We ran r2SCAN on SrPb$_{4}$Se$_{5}$(0 1 0) (Immm) (film 9.2 angstroms in thickness) and found that its E$_{surf}$ is 0.3 J m-2.
We ran r2SCAN+SOC on the (010) surface of Pt6Cu5Al (Cmmm) (11.7 Å film) (remark: doubtful: it includes the strain energy of another functional's geometry) and found that its E$_{surf}$ is 2.0 J m-2.
We ran PET-OMAD-S (machine-learned potential) on the (010) surface of Hf2Zr2NbN5 (Imm2) (9.0 Å film) and found that its E$_{surf}$ is 1.3 J m-2.
We ran PBEsol on PtTe(1 0 1) (P4$_{2}$/mmc) (film 6.8 angstroms in thickness) and found that its E$_{surf}$ is 0.5 J m-2.
When the (100) surface of Hf2Nb2CN2 (Imm2) (11.0 Å film) is calculated with HSE06 (remark: doubtful: it includes the strain energy of another functional's geometry), the E$_{surf}$ is 1.7 J m-2.
We ran PET-OMAD-S (machine-learned potential) on Ba$_{3}$Au(11$\bar{2}$0) (R$\bar{3}$m) (film 9.2 angstroms in thickness) and found that its E$_{surf}$ is 0.3 J m-2.
When ZnAlSbTe(11$\bar{2}$0) (R3m) (film 8.7 angstroms in thickness) is calculated with HSE06, the E$_{surf}$ is 0.4 J m-2.
When the (110) surface of MgZn2Te3 (C2221) (11.8 Å film) is calculated with PBEsol, the E$_{surf}$ is 0.4 J m-2.
When the (110) surface of ZrNiBi (F-43m) (6.6 Å film) is calculated with PET-OMat-S (machine-learned potential), the E$_{surf}$ is 0.9 J m-2.
When ordered GeS$_{0.4}$Se$_{0.4}$Te$_{0.2}$(11$\bar{2}$0) (R3m) (film 5.9 angstroms in thickness) is calculated with PET-OMat-S (machine-learned potential), the E$_{surf}$ is 0.3 J m-2.
When IrNiSn$_{4}$(1 0 1) (P4/mmm) (film 14.5 angstroms in thickness) is calculated with PBEsol, the E$_{surf}$ is 0.8 J m-2.
When In$_{2}$AlN$_{3}$(11$\bar{2}$0) (P$\bar{3}$m1) (film 6.3 angstroms in thickness) is calculated with PBEsol, the E$_{surf}$ is 1.7 J m-2.
When SrMgPt$_{2}$Sn(1 0 0) (I$\bar{4}$m2) (film 4.3 angstroms in thickness) is calculated with PET-MAD-S 1.6 (machine-learned potential), the E$_{surf}$ is 1.0 J m-2.
When hexagonal vanadium diboride(10$\bar{1}$1) (film 7.8 angstroms in thickness) is calculated with r2SCAN, the E$_{surf}$ is 2.2 J m-2.
When RhGaSb(1 1 0) (F$\bar{4}$3m) (film 8.6 angstroms in thickness) is calculated with r2SCAN, the E$_{surf}$ is 0.9 J m-2.
When the (001) surface of Ni2Cu13 (P-1) (13.9 Å film) is calculated with r2SCAN, the E$_{surf}$ is 2.2 J m-2.
We ran r2SCAN-L on Ni$_{2}$AuInSb(11$\bar{2}$0) (P3m1) (film 8.5 angstroms in thickness) (remark: doubtful: it includes the strain energy of another functional's geometry) and found that its E$_{surf}$ is 0.9 J m-2.
When InAlTe$_{3}$(0 1 0) (Cc) (film 6.4 angstroms in thickness) is calculated with PET-OMAD-S (machine-learned potential), the E$_{surf}$ is 0.3 J m-2.
When SrPdGa$_{2}$(11$\bar{2}$0) (R$\bar{3}$m) (film 8.6 angstroms in thickness) is calculated with r2SCAN, the E$_{surf}$ is 0.9 J m-2.
When the (100) surface of In2AlN2As (Imm2) (5.5 Å film) is calculated with SevenNet-0 (machine-learned potential), the E$_{surf}$ is 0.6 J m-2.
We ran r2SCAN on ordered Na$_{0.8}$Li$_{0.2}$I(1 0 0) (Immm) (film 6.7 angstroms in thickness) and found that its E$_{surf}$ is 0.3 J m-2.
When the (10-11) surface of Pt3Zn2 (R-3m) (9.7 Å film) is calculated with PBEsol, the E$_{surf}$ is 1.9 J m-2.
When SrSnS$_{2}$(1 0 0) (Pmn2$_{1}$) (film 6.2 angstroms in thickness) is calculated with PBEsol, the E$_{surf}$ is 0.8 J m-2.
We ran r2SCAN on CdSnBi$_{2}$(1 1 0) (I$\bar{4}$2d) (film 4.7 angstroms in thickness) and found that its E$_{surf}$ is 0.3 J m-2.